1. ordered Si1.5Ge0.5C(100) surface [I-4m2], thickness t = 4.9 Å: r2SCAN electron work function 5.08 eV
2. TaWS2Se2 [P3m1]: PBE+D3(BJ) (remark: doubtful) density of states within about 0.4 eV of the Fermi energy 0.355 states/eV per atom
3. Cs2FeCdC6N6 [Fm-3m], neutral Cs-site vacancy, 32 atoms per supercell: PBE theoretical width of the largest electronic gap close to EF 3.750 eV, theoretical E_LUMO − E_HOMO 0.000 eV
4. MgScGe2 [Amm2]: PET-OMat-S (machine-learned potential) V/N 19.5 Å³ per atom